[r2SCAN] silicon at the Σ9 (221)[1-10] symmetric tilt grain boundary in bcc tungsten, one solute atom per 0.90 nm² (remark: not checked against measurements): surface segregation energy from a substitutional site in bulk W, solute left at its as-cleaved site (negative if bound) = -1.71 eV